First-principles data

Within PBEsol, a (001) film of HfO2 (about 8 Å thick, with Ge for the outermost Hf) is found to have a mean nearest-neighbour (NN) spacing of 1.889 Å, a thickness d from the bottommost to the topmost atom of 6.213 Å and a distance from a substituent to the closest unsubstituted atom of the slab of 1.766 Å.

Within PBEsol, a Mg2AsI(11-20) slab (space group P3m1) (8.2 Å film) is found to have a mean nearest-neighbour (NN) spacing of 2.642 Å, a z_max − z_min of the slab's atomic positions of 7.050 Å and a shortest interatomic contact of 2.542 Å.

Within PBE, the (110) surface of zinc-blende CdTe (space group F-43m) (9.4 Å film) is found to have a mean nearest-neighbour (NN) spacing of 2.804 Å, a z_max − z_min of the slab's atomic positions of 7.468 Å and a shortest interatomic contact of 2.798 Å.

a silver indium sulfide(11-20) slab (space group R-3m) (3.8 Å film) was studied in PBE, where its mean nearest-neighbour (NN) spacing equals 2.370 Å, its z_max − z_min of the slab's atomic positions equals 3.157 Å and its shortest interatomic contact equals 2.332 Å.